r2SCAN predicts that Ba2GaRuO6 (Fm-3m) has a mean Ru spin moment together with the spin it induces in its surroundings of 2.91 μB. r2SCAN predicts that O7 Os2 Rb2 Sr1 (I4/mmm) has a mean Os spin moment together with the spin it induces in its surroundings of 2.42 μB. r2SCAN gives Cl8 Fe2 Fr1 (C2/m) a mean Fe spin moment together with the spin it induces in its surroundings of 4.47 μB. r²SCAN+U gives C1 Ni1 O3 (Pnma) a mean Ni spin moment together with the spin it induces in its surroundings of 2 μB.